Simulation summary

We ran DFT (PBEsol) on CsCuCdTe2 (Cmme, #67) (remark: without LO-TO splitting) and found that its top optical phonon is 273 cm⁻¹.
When D022 hafnium trialuminide (I4/mmm, #139) is calculated with r2SCAN meta-GGA, the lowest optical phonon at the zone centre (negative if imaginary) is 134.4 cm⁻¹.
When InP (P42/mnm) is calculated with TPSS, the energy relative to the zinc blende structure is 57.28 meV/atom.
We ran r2SCAN meta-GGA on Mg3TiRh4 (P4/mmm, #123) and found that its density of states within about 0.2 eV of the Fermi level is 0.366 states/eV per atom.
When C2BrNO (P-1, #2) is calculated with HSE06+BSE, the binding energy of the lowest direct exciton is 3.789 eV and the energy of the lowest bright exciton is 2.433 eV.
When Ga4AsPSb2 (I-4, #82) is calculated with DFT (PBEsol), the bulk modulus is 63 GPa.
When ZrHfGe2Sb2 (P4mm, #99) is calculated with r2SCAN meta-GGA (remark: doubtful), the Drude plasma energy (along c) is 2.405 eV and the resistivity times mean free path, ρλ (along c) is 60.37 10⁻¹⁶ Ω m².
When HfZr3Zn2N2 (Cm) is calculated with PET-OMat-S (machine-learned potential), the transverse speed of sound in a polycrystal is 3.064 km/s and the elastic Debye temperature is 400.8 K.
We ran DFT (PBEsol) on Sr2TeH2 (I4/mmm) and found that its bulk modulus is 39 GPa.
When Hf4AlC2Se (P-6m2, #187) is calculated with DFT (PBEsol), the elastic constant C33 is 287.5 GPa, the elastic constant C44 is 127.0 GPa, the Poisson's ratio (Hill average) is 0.196, the longitudinal speed of sound in a polycrystal is 5.331 km/s, the transverse speed of sound in a polycrystal is 3.280 km/s and the elastic Debye temperature is 428.7 K.
When In2Al2PAs3 (R3m, #160) is calculated with r2SCAN meta-GGA, the calculated smallest direct gap is 1.209 eV.
When RhAlCl6 (C2, #5) is calculated with PBEsol+DMFT, the largest lasting moment of a d shell in the paramagnet is 0.054 μB and the largest instantaneous moment of a d shell is 1.092 μB.